[PBEsol+DMFT] MoSn3S2Se6 (P3m1): largest lasting moment of a d shell in the paramagnet = 1.052 μB, largest instantaneous moment of a d shell = 2.112 μB, mass enhancement of the quasiparticles = 1.950
[PBEsol+DMFT] K2BaMnV2O8 (P-3m1), +1% biaxial strain in the (11-20) plane: largest lasting moment of a d shell in the paramagnet = 4.776 μB, largest instantaneous moment of a d shell = 4.800 μB
[PBEsol+DMFT] VHf3S4Te4 (P3m1), +1.2% shear strain between [11-20] and [0001]: largest lasting moment of a d shell in the paramagnet = 1.243 μB, largest instantaneous moment of a d shell = 2.213 μB, mass enhancement of the quasiparticles = 2.077
[PBEsol+DMFT] MoAgCl6 (R-3), +1% uniaxial strain parallel to [1-100]: largest lasting moment of a d shell in the paramagnet = 0.942 μB, largest instantaneous moment of a d shell = 1.881 μB, mass enhancement of the quasiparticles = 1.664
[PBEsol+DMFT] C8H5NiS5 (P21), external pressure of 6 GPa: largest lasting moment of a d shell in the paramagnet = 0.114 μB, largest instantaneous moment of a d shell = 0.948 μB, mass enhancement of the quasiparticles = 1.069
[PBEsol+DMFT] VMnCoCu (Pmmm): largest lasting moment of a d shell in the paramagnet = 1.433 μB, largest instantaneous moment of a d shell = 2.406 μB, mass enhancement of the quasiparticles = 2.465
[PBEsol+DMFT] BaCa2CuSi2O8 (P-3m1): largest lasting moment of a d shell in the paramagnet = 0.922 μB, largest instantaneous moment of a d shell = 0.963 μB
[PBEsol+DMFT] RuCo2Pt5Ni2 (P2/m): largest lasting moment of a d shell in the paramagnet = 1.221 μB, largest instantaneous moment of a d shell = 1.771 μB, mass enhancement of the quasiparticles = 2.195
[PBEsol+DMFT] HfZr2TiN4 (Pmmm): largest lasting moment of a d shell in the paramagnet = 0.172 μB, largest instantaneous moment of a d shell = 1.460 μB, mass enhancement of the quasiparticles = 1.119
[PBEsol+DMFT] Ti5MoFe6 (Immm): largest lasting moment of a d shell in the paramagnet = 0.463 μB, largest instantaneous moment of a d shell = 1.772 μB, mass enhancement of the quasiparticles = 1.506
[PBEsol+DMFT] MnAu2 (I4/mmm): largest lasting moment of a d shell in the paramagnet = 3.828 μB, largest instantaneous moment of a d shell = 3.925 μB
[PBEsol+DMFT] VCo2Pb (Fm-3m): largest lasting moment of a d shell in the paramagnet = 0.833 μB, largest instantaneous moment of a d shell = 2.040 μB, mass enhancement of the quasiparticles = 2.123
[PBEsol+DMFT] hcp Ni, +3% uniaxial strain parallel to [0001]: largest lasting moment of a d shell in the paramagnet = 0.337 μB, largest instantaneous moment of a d shell = 1.042 μB, mass enhancement of the quasiparticles = 2.334
[PBEsol+DMFT] Ba3Nb2TiO9 (P-3m1), at 5 GPa: largest lasting moment of a d shell in the paramagnet = 0.186 μB, largest instantaneous moment of a d shell = 1.458 μB, mass enhancement of the quasiparticles = 1.226
[PBEsol+DMFT] Mo2ZrS4Te2 (P-3m1): largest lasting moment of a d shell in the paramagnet = 0.125 μB, largest instantaneous moment of a d shell = 1.841 μB, mass enhancement of the quasiparticles = 1.087
[PBEsol+DMFT] Co3PdNi4 (C2/m), external pressure of 5 GPa: largest lasting moment of a d shell in the paramagnet = 1.216 μB, largest instantaneous moment of a d shell = 1.733 μB, mass enhancement of the quasiparticles = 2.594